Computed values

Ag2ZnF4 in I4/mmm
functional: GLLB-SC
harmonic average of the effective mass of holes over crystal directions: 2.359 mₑ

SiH3BrClF in Pnma
functional: rVV10
remark: doubtful
harmonic average of the effective mass of holes over crystal directions: 3.151 mₑ

FeNb2S6 in Cm, under uniaxial strain of +0.8% in the [010] direction
functional: rVV10
remark: doubtful
harmonic average of the effective mass of holes over crystal directions: 2.017 mₑ

ScInS2 in P63/mmc, under biaxial strain of -0.5% in the (10-10) plane
functional: DFT-LDA
harmonic average of the effective mass of holes over crystal directions: 0.279 mₑ

Mo2VReS8 in Imm2, (010) biaxial strain, ε∥ = +2.4%, ε⊥ = 0
functional: rev-vdW-DF2
remark: doubtful: the gap is so narrow that the bands may be inverted
harmonic average of the effective mass of holes over crystal directions: 0.793 mₑ

SiP2O6F2 in P-3
functional: optPBE-vdW
remark: doubtful
harmonic average of the effective mass of holes over crystal directions: 2.683 mₑ

Sr2Cu2MgO2Se2 in I4/mmm
functional: r²SCAN
harmonic average of the effective mass of holes over crystal directions: 0.660 mₑ

WCl6 in R-3, under 3 GPa pressure
functional: vdW-DF-C09
harmonic average of the effective mass of holes over crystal directions: 0.626 mₑ

Fr4CdP2 in R-3m
functional: r²SCAN
harmonic average of the effective mass of holes over crystal directions: 1.098 mₑ
VRH shear modulus G: 5.53 GPa
isotropic Young's modulus in the Voigt–Reuss–Hill (VRH) scheme: 14.57 GPa
c11: 21.98 GPa
c12: 9.51 GPa

HfZr3O8 in P1, under biaxial strain of +0.75% in the (001) plane
functional: r²SCAN
harmonic average of the effective mass of holes over crystal directions: 1.846 mₑ
strain energy Es: 1.585 meV/atom
direction-averaged in-plane stress σip (positive for tension): 3.328 GPa

C3H9BrSn in P21/m
functional: rVV10
remark: doubtful
harmonic average of the effective mass of holes over crystal directions: 2.591 mₑ

Pb2SnTiO6 in Fm-3m, under biaxial strain of +0.75% in the (001) plane
functional: r²SCAN
harmonic average of the effective mass of holes over crystal directions: 0.550 mₑ
strain energy Es: 1.284 meV/atom
direction-averaged in-plane stress σip (positive for tension): 2.390 GPa

Sr2Nb2O7 in Cmc21, -0.8% uniaxial strain along [001]
functional: r²SCAN
harmonic average of the effective mass of holes over crystal directions: 1.952 mₑ
strain energy Es: 0.490 meV/atom
σ_uniaxial (tensile > 0): -1.212 GPa

monoclinic AlNbO4 in C2/m, +1.5% uniaxial strain along [010]
functional: r²SCAN
remark: doubtful
harmonic average of the effective mass of holes over crystal directions: 3.071 mₑ

cotunnite HfO2, (001) biaxial strain, ε∥ = +3%, ε⊥ = 0
functional: r²SCAN
harmonic average of the effective mass of holes over crystal directions: 0.957 mₑ
strain energy Es: 29.66 meV/atom
direction-averaged in-plane stress σip (positive for tension): 15.43 GPa

Li2InGaSe2Te2 in C2
functional: rVV10
harmonic average of the effective mass of holes over crystal directions: 0.358 mₑ

Ga4BP5 in I-4m2
functional: SCAN+rVV10
harmonic average of the effective mass of holes over crystal directions: 0.238 mₑ

InGa5AsP5 in P3m1
functional: GGA-PBEsol
harmonic average of the effective mass of holes over crystal directions: 0.219 mₑ

Mg3Hg2ZnTe6 in Cm
functional: GGA-PBEsol
harmonic average of the effective mass of holes over crystal directions: 0.214 mₑ

InB2N3 in P63/m, under 3 GPa pressure
functional: DFT-LDA
harmonic average of the effective mass of holes over crystal directions: 1.547 mₑ

Ta2NbPO10 in Cm
functional: GGA-PBEsol
remark: doubtful
harmonic average of the effective mass of holes over crystal directions: 1.704 mₑ

SrPb2Br6 in R-3m, on the lattice of CaPb2Br6
functional: r2SCAN+rVV10
remark: doubtful
harmonic average of the effective mass of holes over crystal directions: 1.249 mₑ

Ga2SeS, 2D sheet
functional: GLLB-SC
harmonic average of the effective mass of holes over crystal directions: 3.103 mₑ

C7H6N2 in P21
functional: SCAN+rVV10
remark: doubtful
harmonic average of the effective mass of holes over crystal directions: 6.847 mₑ

MgBe4SSe4 in R3m, under biaxial strain of +3% in the (10-10) plane
functional: GGA-PBEsol
harmonic average of the effective mass of holes over crystal directions: 0.546 mₑ
strain energy Es: 14.78 meV/atom
direction-averaged in-plane stress σip (positive for tension): 4.275 GPa

Mg2YSbO6 in R3, sheared by +1.2% between the [0001] and [1-100] axes
functional: HSE
remark: doubtful
harmonic average of the effective mass of holes over crystal directions: 3.333 mₑ

YZn2SbO6 in R3
functional: TASK
remark: doubtful
harmonic average of the effective mass of holes over crystal directions: 4.787 mₑ

15R-SiC in R3m, under uniaxial strain of +0.8% in the [1-100] direction
functional: mBJ
harmonic average of the effective mass of holes over crystal directions: 0.737 mₑ
measured: unstrained SiC (phase not stated): hole mass = 1 m_e

WTe2 in P-6m2, (0001) biaxial strain, ε∥ = -1.5%, ε⊥ = 0
functional: GLLB-SC
harmonic average of the effective mass of holes over crystal directions: 0.616 mₑ

Hf2ZrSn2Se10 in P-3m1
functional: vdW-DF-cx
harmonic average of the effective mass of holes over crystal directions: 0.263 mₑ

C22I14 in C2/m
functional: rVV10
remark: doubtful
harmonic average of the effective mass of holes over crystal directions: 1.244 mₑ

RbMg4As3 in P4/mmm
functional: PBEsol+D3(BJ)
harmonic average of the effective mass of holes over crystal directions: 0.726 mₑ